Calculated properties

According to r2SCAN meta-GGA, Cu₆₄N (Fm3̄m) (without spin polarization) has an E_form of 0.0 eV per atom.
At the DFT (PBEsol) level, B1 BaO shows a theoretical direct band gap of 1.84 eV and a theoretical E_gap with SO coupling of 1.79 eV. In experiments on it, the smallest direct gap is 3.98 eV (NaCl type, single crystal, 2 K, direct gap at X point) and the band gap is 4.2 eV (single crystal).